{"formula": "La₂C₂P₄ClF", "sg": "#6", "xc": "GGA-PBEsol", "volume [Å³/atom]": 20.8}